Relaxed structures from a DFT study of these cases:
- bis(ethylcyclopentadienyl)ruthenium adsorbed on a full inhibitor layer of 1,2,4-triazole (bound by triazole → C2H2N3* + ½ H2; 5.4 per nm²) on bare Cu(111)
- the reaction Ru(EtCp)2 → C14H17Ru* + H* (by C-H scission; Ru(EtCp)2 = bis(ethylcyclopentadienyl)ruthenium) at a full inhibitor layer of 1,2,4-triazole (bound by triazole → C2H2N3* + ½ H2; 5.4 per nm²) on bare Cu(111)
- the reaction [C2H2N3]* + Ru(EtCp)2 → EtCp* + [C2H2N3]Ru(EtCp)* (Ru(EtCp)2 = bis(ethylcyclopentadienyl)ruthenium) at a full inhibitor layer of 1,2,4-triazole (bound by triazole → C2H2N3* + ½ H2; 5.4 per nm²) on bare Cu(111)
- the reaction Ru(EtCp)2 → Ru(EtCp)* + EtCp* (Ru(EtCp)2 = bis(ethylcyclopentadienyl)ruthenium) at a full inhibitor layer of 1,2,4-triazole (bound by triazole → C2H2N3* + ½ H2; 5.4 per nm²) on bare Cu(111)
- bis(ethylcyclopentadienyl)ruthenium adsorbed on a full inhibitor layer of 1,2,4-triazole (bound by triazole → C2H2N3* + ½ H2; 5.4 per nm²), less one molecule per cell, on bare Cu(111)
- the reaction Ru(EtCp)2 → C14H17Ru* + H* (by C-H scission; Ru(EtCp)2 = bis(ethylcyclopentadienyl)ruthenium) at a full inhibitor layer of 1,2,4-triazole (bound by triazole → C2H2N3* + ½ H2; 5.4 per nm²), less one molecule per cell, on bare Cu(111)
- the reaction Ru(EtCp)2 → Ru(EtCp)* + EtCp* (Ru(EtCp)2 = bis(ethylcyclopentadienyl)ruthenium) at a full inhibitor layer of 1,2,4-triazole (bound by triazole → C2H2N3* + ½ H2; 5.4 per nm²), less one molecule per cell, on bare Cu(111)

They can include metastable forms and reference structures, such as a clean host or a free molecule. Learned potentials proposed many of the starting structures, and made any amorphous part.

A slab (C28Cu108H32N21Ru), relaxed in r2SCAN+rVV10 with the first 54 atoms held:
190
Lattice="13.0813 0 0 -6.5407 11.3288 0 0 0 30" pbc="T T F"
Cu 2.907 0 6
Cu 7.267 0 6
Cu 11.628 0 6
Cu 0.727 1.259 6
Cu 5.087 1.259 6
Cu 9.448 1.259 6
Cu -1.454 2.518 6
Cu 2.907 2.518 6
Cu 7.267 2.518 6
Cu 0.727 3.776 6
Cu 5.087 3.776 6
Cu 9.448 3.776 6
Cu -1.454 5.035 6
Cu 2.907 5.035 6
Cu 7.267 5.035 6
Cu -3.634 6.294 6
Cu 0.727 6.294 6
Cu 5.087 6.294 6
Cu -1.454 7.553 6
Cu 2.907 7.553 6
Cu 7.267 7.553 6
Cu -3.634 8.811 6
Cu 0.727 8.811 6
Cu 5.087 8.811 6
Cu -5.814 10.07 6
Cu -1.453 10.07 6
Cu 2.907 10.07 6
Cu 1.454 0 8.056
Cu 5.814 0 8.056
Cu 10.174 0 8.056
Cu -0.727 1.259 8.056
Cu 3.634 1.259 8.056
Cu 7.994 1.259 8.056
Cu 1.454 2.518 8.056
Cu 5.814 2.518 8.056
Cu 10.174 2.518 8.056
Cu -0.727 3.776 8.056
Cu 3.634 3.776 8.056
Cu 7.994 3.776 8.056
Cu -2.907 5.035 8.056
Cu 1.454 5.035 8.056
Cu 5.814 5.035 8.056
Cu -0.727 6.294 8.056
Cu 3.634 6.294 8.056
Cu 7.994 6.294 8.056
Cu -2.907 7.553 8.056
Cu 1.454 7.553 8.056
Cu 5.814 7.553 8.056
Cu -5.087 8.811 8.056
Cu -0.727 8.811 8.056
Cu 3.634 8.811 8.056
Cu -2.907 10.07 8.056
Cu 1.454 10.07 8.056
Cu 5.814 10.07 8.056
Cu 4.339 0.01 10.069
Cu 2.151 1.248 10.135
Cu 10.885 1.247 10.069
Cu 6.557 1.263 10.121
Cu 0 2.525 10.105
Cu 4.34 2.522 10.115
Cu 8.72 2.494 10.091
Cu 6.529 3.738 10.116
Cu 10.901 3.76 10.138
Cu 8.732 5.018 10.064
Cu 2.16 6.248 10.107
Cu -2.155 6.281 10.1
Cu 6.518 6.306 10.091
Cu -0.013 7.52 10.14
Cu 4.357 7.5 10.101
Cu -4.359 7.568 10.106
Cu -2.186 8.789 10.105
Cu 2.175 8.788 10.072
Cu 6.539 8.803 10.128
Cu 4.336 10.034 10.074
Cu -4.393 10.066 10.106
Cu -0.002 10.066 10.05
Cu 2.167 11.295 10.08
Cu 6.514 11.306 10.103
Cu 2.173 3.763 10.153
Cu 0 5.021 10.181
Cu 4.376 5.018 10.196
Cu 7.269 5.058 11.999
Cu 9.448 6.282 12.047
Cu 2.878 7.557 12.048
Cu -1.398 10.11 12.036
Cu 0.638 1.2 12.119
Cu 5.142 1.232 12.095
Cu 9.423 1.154 12.107
Cu 11.541 2.419 12.109
Cu 9.408 3.744 12.133
Cu 7.352 7.556 12.138
Cu 5.018 8.787 12.089
Cu 0.718 8.85 12.062
Cu 4.969 11.241 12.098
Cu -3.581 11.315 12.114
Cu 2.855 2.444 12.16
Cu 7.317 2.478 12.231
Cu 0.733 3.795 12.224
Cu 5.18 3.751 12.224
Cu -1.503 4.968 12.179
Cu 2.956 5.001 12.176
Cu 0.694 6.364 12.234
Cu -1.481 7.646 12.22
Cu -3.609 8.862 12.151
Cu 2.874 10.022 12.198
Cu 7.118 10.063 12.211
Cu 0.728 11.314 12.171
Cu 5.067 6.32 12.291
N -0.507 2.019 13.774
N -3.856 10.211 13.813
N 8.292 3.038 13.945
N 3.547 2.4 13.99
N 4.827 2.912 14.014
N 2.501 5.373 14.036
N -1.787 5.6 14.005
N 7.024 7.162 14.011
N 0.324 3.079 14.089
N 1.376 6.163 14.1
N -1.799 6.976 14.063
N -5.216 10.275 14.067
N 5.698 6.818 14.163
H 0.228 9.102 14.279
H 7.706 5.027 14.423
Ru 2.178 11.309 14.364
H 2.834 8.42 14.582
N 8.845 2.046 14.733
C 8.148 4.101 14.762
C 12.205 1.476 14.946
C 0.958 9.605 14.904
H 11.529 0.631 14.982
C -3.264 10.25 15.02
C 2.322 9.238 15.067
H -2.189 10.267 15.126
C 3.329 1.906 15.206
C 7.501 7.369 15.239
C 5.278 2.674 15.253
C -1.932 5.181 15.261
C 2.893 5.194 15.293
C 0.388 3.081 15.415
C 1.191 6.409 15.398
C -1.953 7.269 15.357
H 8.533 7.621 15.428
C -5.322 10.331 15.388
H 2.398 1.446 15.49
H -1.956 4.138 15.523
C 5.481 6.879 15.481
H 6.253 2.979 15.593
H 3.751 4.598 15.558
H -1.969 8.275 15.741
H 0.386 7.016 15.776
C 0.679 10.707 15.784
C 9.01 2.616 15.934
H 4.518 6.697 15.928
H 4.919 9.521 15.871
H 6.814 10.378 15.901
H -0.265 11.216 15.913
N -0.345 2.099 15.988
N 4.379 2.055 16.024
H 0.958 3.801 15.98
N 8.58 3.88 15.998
N -4.132 10.311 16.02
N -2.038 6.185 16.135
C 2.901 10.095 16.062
N 2.114 5.831 16.177
N 6.571 7.21 16.184
C 1.87 10.963 16.516
C 4.266 9.954 16.635
H 9.482 2.105 16.757
H 4.671 10.933 16.912
H 8.518 0.375 17.29
H 6.701 1.779 17.688
H 3.762 8.096 17.651
H -2.319 9.663 17.803
C 4.247 9.048 17.872
H -0.816 7.444 17.952
H 5.264 8.845 18.205
C -1.316 9.574 18.199
C -0.539 8.436 18.282
H 4.516 0.83 18.459
C 6.428 1.793 18.744
H 3.69 9.522 18.681
C -0.605 10.637 18.837
C 5.421 0.679 19.05
H 5.993 2.77 18.954
C 0.701 8.78 18.968
H 1.497 8.083 19.186
H 7.338 1.693 19.339
C 0.654 10.111 19.3
H 1.403 10.669 19.844
H 5.124 0.769 20.106

A slab (C14Cu108H14N21), relaxed in r2SCAN+rVV10 with the first 54 atoms held:
157
Lattice="13.0813 0 0 -6.5407 11.3288 0 0 0 25" pbc="T T F"
Cu 2.907 0 6
Cu 7.267 0 6
Cu 11.628 0 6
Cu 0.727 1.259 6
Cu 5.087 1.259 6
Cu 9.448 1.259 6
Cu -1.454 2.518 6
Cu 2.907 2.518 6
Cu 7.267 2.518 6
Cu 0.727 3.776 6
Cu 5.087 3.776 6
Cu 9.448 3.776 6
Cu -1.454 5.035 6
Cu 2.907 5.035 6
Cu 7.267 5.035 6
Cu -3.634 6.294 6
Cu 0.727 6.294 6
Cu 5.087 6.294 6
Cu -1.454 7.553 6
Cu 2.907 7.553 6
Cu 7.267 7.553 6
Cu -3.634 8.811 6
Cu 0.727 8.811 6
Cu 5.087 8.811 6
Cu -5.814 10.07 6
Cu -1.453 10.07 6
Cu 2.907 10.07 6
Cu 1.454 0 8.056
Cu 5.814 0 8.056
Cu 10.174 0 8.056
Cu -0.727 1.259 8.056
Cu 3.634 1.259 8.056
Cu 7.994 1.259 8.056
Cu 1.454 2.518 8.056
Cu 5.814 2.518 8.056
Cu 10.174 2.518 8.056
Cu -0.727 3.776 8.056
Cu 3.634 3.776 8.056
Cu 7.994 3.776 8.056
Cu -2.907 5.035 8.056
Cu 1.454 5.035 8.056
Cu 5.814 5.035 8.056
Cu -0.727 6.294 8.056
Cu 3.634 6.294 8.056
Cu 7.994 6.294 8.056
Cu -2.907 7.553 8.056
Cu 1.454 7.553 8.056
Cu 5.814 7.553 8.056
Cu -5.087 8.811 8.056
Cu -0.727 8.811 8.056
Cu 3.634 8.811 8.056
Cu -2.907 10.07 8.056
Cu 1.454 10.07 8.056
Cu 5.814 10.07 8.056
Cu -0.006 10.065 10.046
Cu 4.326 0.004 10.078
Cu 8.72 0 10.085
Cu 6.538 1.264 10.071
Cu 10.881 1.255 10.092
Cu -0.004 2.518 10.105
Cu 4.344 2.526 10.113
Cu 8.745 2.512 10.113
Cu 2.176 3.75 10.148
Cu 6.551 3.796 10.122
Cu 8.733 5.007 10.114
Cu -2.15 6.279 10.098
Cu 2.172 6.253 10.114
Cu 6.521 6.281 10.105
Cu -0.02 7.533 10.109
Cu 4.328 7.501 10.116
Cu -4.362 7.561 10.093
Cu -2.188 8.795 10.107
Cu 2.166 8.773 10.072
Cu 6.527 8.789 10.116
Cu 4.338 10.039 10.05
Cu -4.395 10.063 10.106
Cu 6.53 11.302 10.095
Cu 2.159 1.248 10.157
Cu -2.178 3.772 10.175
Cu 0.005 5.019 10.165
Cu 4.364 5.013 10.152
Cu -3.584 6.328 12.036
Cu 4.992 11.231 12.047
Cu 0.649 1.171 12.133
Cu 5.125 1.23 12.087
Cu 11.589 2.421 12.13
Cu 7.28 2.488 12.065
Cu 7.311 7.548 12.112
Cu -3.616 8.838 12.147
Cu 4.987 8.79 12.088
Cu 0.697 8.888 12.07
Cu 2.864 10.026 12.096
Cu -1.41 10.116 12.066
Cu -3.607 11.292 12.147
Cu 0.702 11.314 12.098
Cu 9.407 1.143 12.176
Cu 2.88 2.419 12.21
Cu 0.755 3.801 12.194
Cu 5.196 3.771 12.172
Cu 9.437 3.791 12.249
Cu 2.96 4.947 12.158
Cu -1.461 5.005 12.21
Cu 7.334 5.062 12.172
Cu 5.014 6.34 12.205
Cu 0.698 6.362 12.153
Cu 2.822 7.591 12.166
Cu -1.457 7.665 12.21
Cu 7.107 10.008 12.207
N -0.413 2.029 13.802
N 7.138 6.266 13.825
N 1.787 6.653 13.847
N -3.891 10.211 13.832
N 9.142 1.714 14.015
N 3.645 2.474 14.033
N 0.406 3.122 14.039
N 4.862 3.12 13.986
N 2.604 5.548 14.004
N 5.788 6.485 14.046
N 9.164 3.086 14.11
N -1.604 5.67 14.06
N -1.606 7.047 14.068
N -5.251 10.04 14.054
C -0.681 1.507 15.015
C 7.752 6.608 14.978
H 11.768 0.64 15.136
H 8.826 6.559 15.101
C 1.665 7.188 15.076
C -3.339 10.286 15.056
C 8.888 1.261 15.245
C 5.375 3.021 15.215
H -2.283 10.476 15.191
C 3.519 2.048 15.293
C -1.663 5.305 15.342
C 2.902 5.509 15.295
C 5.707 6.937 15.295
H 1.081 8.077 15.259
C 0.561 3.16 15.354
C 8.921 3.347 15.399
C -1.664 7.397 15.355
C -5.39 10.012 15.374
H 8.812 0.207 15.467
H 6.334 3.438 15.482
H 2.654 1.509 15.647
H -1.682 4.274 15.656
H 3.539 4.753 15.729
H -1.678 8.422 15.685
H 8.873 4.348 15.797
H 4.772 7.208 15.76
H 1.139 3.919 15.857
N 6.901 7.014 15.909
H 6.74 9.868 15.86
N -0.097 2.176 15.999
N 2.335 6.509 15.999
N -4.226 10.164 16.033
N 8.751 2.245 16.137
N 4.568 2.37 16.06
N -1.704 6.346 16.179

A slab (C28Cu108H32N21Ru, net moment 1 μB), relaxed in r2SCAN+rVV10 with the first 54 atoms held:
190
Lattice="13.0813 0 0 -6.5407 11.3288 0 0 0 30" pbc="T T F"
Cu 2.907 0 6
Cu 7.267 0 6
Cu 11.628 0 6
Cu 0.727 1.259 6
Cu 5.087 1.259 6
Cu 9.448 1.259 6
Cu -1.454 2.518 6
Cu 2.907 2.518 6
Cu 7.267 2.518 6
Cu 0.727 3.776 6
Cu 5.087 3.776 6
Cu 9.448 3.776 6
Cu -1.454 5.035 6
Cu 2.907 5.035 6
Cu 7.267 5.035 6
Cu -3.634 6.294 6
Cu 0.727 6.294 6
Cu 5.087 6.294 6
Cu -1.454 7.553 6
Cu 2.907 7.553 6
Cu 7.267 7.553 6
Cu -3.634 8.811 6
Cu 0.727 8.811 6
Cu 5.087 8.811 6
Cu -5.814 10.07 6
Cu -1.453 10.07 6
Cu 2.907 10.07 6
Cu 1.454 0 8.056
Cu 5.814 0 8.056
Cu 10.174 0 8.056
Cu -0.727 1.259 8.056
Cu 3.634 1.259 8.056
Cu 7.994 1.259 8.056
Cu 1.454 2.518 8.056
Cu 5.814 2.518 8.056
Cu 10.174 2.518 8.056
Cu -0.727 3.776 8.056
Cu 3.634 3.776 8.056
Cu 7.994 3.776 8.056
Cu -2.907 5.035 8.056
Cu 1.454 5.035 8.056
Cu 5.814 5.035 8.056
Cu -0.727 6.294 8.056
Cu 3.634 6.294 8.056
Cu 7.994 6.294 8.056
Cu -2.907 7.553 8.056
Cu 1.454 7.553 8.056
Cu 5.814 7.553 8.056
Cu -5.087 8.811 8.056
Cu -0.727 8.811 8.056
Cu 3.634 8.811 8.056
Cu -2.907 10.07 8.056
Cu 1.454 10.07 8.056
Cu 5.814 10.07 8.056
Cu -0.001 10.067 10.05
Cu 4.339 0.011 10.068
Cu 2.151 1.249 10.135
Cu 10.886 1.247 10.069
Cu 6.557 1.265 10.121
Cu 0.001 2.526 10.105
Cu 4.341 2.523 10.116
Cu 8.72 2.494 10.091
Cu 6.529 3.739 10.116
Cu 10.902 3.762 10.139
Cu 8.732 5.019 10.064
Cu 2.16 6.248 10.106
Cu -2.155 6.281 10.101
Cu 6.519 6.307 10.091
Cu -0.013 7.52 10.139
Cu 4.358 7.5 10.1
Cu -4.359 7.568 10.106
Cu -2.185 8.789 10.104
Cu 2.176 8.788 10.071
Cu 6.54 8.803 10.128
Cu 4.337 10.035 10.074
Cu -4.393 10.066 10.105
Cu 2.167 11.296 10.079
Cu 6.514 11.307 10.103
Cu 2.173 3.764 10.154
Cu 0 5.021 10.182
Cu 4.377 5.018 10.196
Cu 7.269 5.058 11.999
Cu 9.448 6.282 12.046
Cu 2.879 7.558 12.047
Cu -1.397 10.11 12.035
Cu 0.639 1.201 12.12
Cu 5.142 1.231 12.094
Cu 9.424 1.155 12.107
Cu 11.541 2.42 12.109
Cu 9.408 3.744 12.132
Cu 7.352 7.556 12.139
Cu 0.718 8.85 12.059
Cu 5.018 8.788 12.089
Cu -3.609 8.862 12.149
Cu 4.969 11.242 12.1
Cu -3.581 11.316 12.113
Cu 2.856 2.444 12.162
Cu 7.318 2.478 12.232
Cu 0.733 3.795 12.224
Cu 5.18 3.751 12.225
Cu -1.504 4.969 12.182
Cu 2.956 5.002 12.176
Cu 0.694 6.363 12.233
Cu -1.481 7.645 12.22
Cu 2.875 10.023 12.195
Cu 7.119 10.063 12.212
Cu 0.729 11.315 12.17
Cu 5.068 6.321 12.291
N -0.51 2.021 13.776
N -3.856 10.213 13.812
N 8.295 3.038 13.946
N 3.549 2.403 13.994
N 4.827 2.917 14.016
N 2.502 5.374 14.036
N -1.784 5.602 14.01
N 7.025 7.164 14.013
N 0.325 3.079 14.09
N 1.376 6.163 14.1
N -1.798 6.978 14.065
N -5.215 10.277 14.068
N 5.699 6.818 14.164
H 0.237 9.097 14.27
H 7.713 5.028 14.425
Ru 2.182 11.309 14.364
H 2.843 8.418 14.576
N 8.846 2.045 14.735
C 8.153 4.101 14.763
C 12.204 1.477 14.948
C 0.965 9.6 14.897
H 11.527 0.634 14.984
C -3.261 10.252 15.017
C 2.328 9.234 15.062
H -2.185 10.27 15.12
C 3.333 1.906 15.208
C 7.501 7.371 15.24
C 5.281 2.676 15.253
C -1.928 5.186 15.267
C 2.894 5.196 15.293
C 0.392 3.079 15.416
C 1.189 6.408 15.397
C -1.951 7.273 15.359
H 8.533 7.625 15.429
C -5.317 10.332 15.39
H 2.402 1.445 15.494
H -1.95 4.143 15.532
C 5.482 6.879 15.482
H 6.257 2.982 15.592
H 3.754 4.602 15.557
H -1.969 8.281 15.739
H 0.381 7.011 15.773
C 0.683 10.702 15.777
C 9.013 2.615 15.936
H 4.519 6.697 15.928
H 4.924 9.515 15.874
H 6.819 10.379 15.905
H -0.262 11.209 15.906
N -0.342 2.098 15.99
N 4.385 2.054 16.026
H 0.965 3.797 15.98
N 8.585 3.879 15.999
N -4.126 10.312 16.02
N -2.034 6.192 16.139
C 2.906 10.092 16.058
N 2.113 5.832 16.178
N 6.572 7.212 16.186
C 1.874 10.958 16.511
C 4.269 9.949 16.636
H 9.484 2.103 16.758
H 4.674 10.927 16.914
H 8.52 0.37 17.286
H 3.757 8.092 17.649
H 6.678 1.746 17.706
H -2.357 9.651 17.839
C 4.242 9.043 17.873
H -0.854 7.439 17.98
H 5.258 8.838 18.21
C -1.357 9.564 18.242
C -0.582 8.43 18.319
H 4.489 0.833 18.493
H 3.683 9.518 18.679
C 6.409 1.774 18.763
C -0.646 10.628 18.881
H 5.99 2.761 18.964
C 0.665 8.773 19.01
C 5.391 0.68 19.088
H 1.463 8.076 19.222
C 0.617 10.096 19.345
H 7.32 1.67 19.355
H 1.368 10.651 19.888
H 5.094 0.781 20.142

A slab (C28Cu108H32N21Ru), relaxed in r2SCAN+rVV10 with the first 54 atoms held:
190
Lattice="13.0813 0 0 -6.5407 11.3288 0 0 0 30" pbc="T T F"
Cu 2.907 0 6
Cu 7.267 0 6
Cu 11.628 0 6
Cu 0.727 1.259 6
Cu 5.087 1.259 6
Cu 9.448 1.259 6
Cu -1.454 2.518 6
Cu 2.907 2.518 6
Cu 7.267 2.518 6
Cu 0.727 3.776 6
Cu 5.087 3.776 6
Cu 9.448 3.776 6
Cu -1.454 5.035 6
Cu 2.907 5.035 6
Cu 7.267 5.035 6
Cu -3.634 6.294 6
Cu 0.727 6.294 6
Cu 5.087 6.294 6
Cu -1.454 7.553 6
Cu 2.907 7.553 6
Cu 7.267 7.553 6
Cu -3.634 8.811 6
Cu 0.727 8.811 6
Cu 5.087 8.811 6
Cu -5.814 10.07 6
Cu -1.453 10.07 6
Cu 2.907 10.07 6
Cu 1.454 0 8.056
Cu 5.814 0 8.056
Cu 10.174 0 8.056
Cu -0.727 1.259 8.056
Cu 3.634 1.259 8.056
Cu 7.994 1.259 8.056
Cu 1.454 2.518 8.056
Cu 5.814 2.518 8.056
Cu 10.174 2.518 8.056
Cu -0.727 3.776 8.056
Cu 3.634 3.776 8.056
Cu 7.994 3.776 8.056
Cu -2.907 5.035 8.056
Cu 1.454 5.035 8.056
Cu 5.814 5.035 8.056
Cu -0.727 6.294 8.056
Cu 3.634 6.294 8.056
Cu 7.994 6.294 8.056
Cu -2.907 7.553 8.056
Cu 1.454 7.553 8.056
Cu 5.814 7.553 8.056
Cu -5.087 8.811 8.056
Cu -0.727 8.811 8.056
Cu 3.634 8.811 8.056
Cu -2.907 10.07 8.056
Cu 1.454 10.07 8.056
Cu 5.814 10.07 8.056
Cu 6.534 1.236 10.064
Cu 2.166 1.266 10.15
Cu 10.894 1.268 10.095
Cu -0.022 2.491 10.111
Cu 4.343 2.517 10.1
Cu 8.719 2.51 10.136
Cu 2.198 3.74 10.096
Cu 6.534 3.739 10.1
Cu -0.012 5.022 10.064
Cu 4.374 5.019 10.089
Cu 8.734 5.027 10.103
Cu -2.188 6.291 10.133
Cu 2.201 6.297 10.087
Cu 6.536 6.297 10.107
Cu -0.023 7.541 10.091
Cu 4.337 7.537 10.065
Cu 2.182 8.766 10.106
Cu 6.517 8.786 10.127
Cu -4.403 10.035 10.12
Cu 4.348 10.045 10.069
Cu -0.023 10.052 10.135
Cu -6.525 11.32 10.105
Cu -2.198 11.279 10.078
Cu 2.179 11.322 10.084
Cu 10.886 3.767 10.169
Cu 8.711 7.548 10.164
Cu -2.205 8.8 10.166
Cu 5.033 1.221 12.008
Cu 0.781 3.761 12.033
Cu 0.818 6.3 12.046
Cu 5.044 11.263 12.023
Cu 9.542 1.194 12.13
Cu 7.179 2.474 12.116
Cu 5.093 3.842 12.146
Cu -1.395 4.995 12.129
Cu 2.886 5.023 12.071
Cu 7.233 5.011 12.054
Cu 4.996 6.316 12.109
Cu 0.797 8.782 12.115
Cu 4.925 8.768 12.118
Cu 2.865 10.014 12.106
Cu -3.661 11.301 12.072
Cu 0.73 11.304 12.111
Cu 0.744 1.214 12.211
Cu 11.622 2.517 12.195
Cu 9.377 3.739 12.208
Cu -3.614 6.33 12.158
Cu 7.233 7.457 12.188
Cu -1.421 7.614 12.163
Cu -3.695 8.844 12.227
Cu -1.374 10.102 12.243
Cu 7.161 10.059 12.176
Cu 2.901 2.474 12.296
Cu 2.773 7.474 13.055
H 4.441 7.542 13.173
N 7.545 1.47 13.819
N -0.865 5.641 13.929
N 8.896 1.257 13.989
N 4.845 3.383 14.026
N 9.3 5.775 14.035
N 6.566 9.361 13.97
N 0.192 1.475 14.109
N -0.956 2.229 14.107
N 8.997 4.437 14.073
N -1.04 7.003 14.05
N 6.937 8.043 14.061
N -3.306 9.537 14.086
N -2.008 9.985 14.132
N 3.762 2.551 14.178
H 3.014 4.766 14.876
C -0.075 5.27 14.917
C 2.765 6.995 14.935
C 6.985 1.185 14.997
H 0.288 4.268 15.07
C -0.353 7.37 15.115
C 5.954 9.644 15.125
C 9.036 0.867 15.246
H 5.925 1.249 15.157
C 5.33 3.596 15.242
C 9.344 6.18 15.297
C 6.528 7.635 15.26
C -3.751 9.606 15.345
H 3.215 9.765 15.344
H 5.548 10.619 15.343
C 0.489 1.273 15.389
C -1.254 2.432 15.388
C 8.851 4.147 15.37
H 6.196 4.217 15.416
C 3.122 5.682 15.438
C -1.77 10.27 15.412
C 3.693 2.318 15.493
H -0.269 8.384 15.461
H 6.69 6.63 15.619
H -3.507 7.197 15.57
H -4.744 9.317 15.639
H 1.309 0.644 15.696
H 9.998 0.641 15.676
H 10.977 3.022 15.694
H 8.582 3.168 15.73
N 0.252 6.316 15.689
H -0.813 10.613 15.771
N 7.871 0.814 15.92
H 2.956 1.673 15.937
H 1.601 9.509 15.909
N 5.928 8.606 15.967
C 2.926 7.85 16.101
N -0.38 1.857 16.231
N 4.645 2.947 16.195
N 9.066 5.2 16.172
C 2.646 9.309 16.164
N -2.827 10.048 16.206
C 3.811 5.797 16.683
Ru 1.764 6.191 17.141
C 3.68 7.155 17.096
H 4.312 4.998 17.207
H -1.596 7.122 17.539
C 3.006 9.94 17.501
H -0.63 4.514 17.633
H 2.652 10.966 17.559
H 4.086 9.92 17.664
H 0.031 9.079 17.882
H 4.094 7.594 17.99
C 0.148 5.031 18.176
H 1.724 3.474 18.328
H 2.53 9.394 18.32
H -1.617 9.419 18.41
C 1.389 4.479 18.535
C -1.092 7.326 18.489
C 0.081 6.414 18.623
C -0.741 8.803 18.606
C 2.134 5.519 19.18
C 1.313 6.692 19.257
H -1.821 7.051 19.261
H 3.135 5.424 19.572
H -0.361 9.047 19.601
H 1.597 7.633 19.701
